Sr<sub>2</sub>PdAgP<sub>2</sub> (P-6m2) | PBEsol | volume: 22.0 A^3/atom
bismuth oxytelluride (I4/mmm), under biaxial strain of +1.6% in the (001) plane | MACE-MPA-0 (machine-learned potential) | volume: 20.9 A^3/atom
FeSi-type ruthenium monosilicide (P2<sub>1</sub>3) | GAM | volume: 12.4 A^3/atom
MgCd2Hg2Se5 (I-4m2) | r²SCAN | volume: 28.6 A^3/atom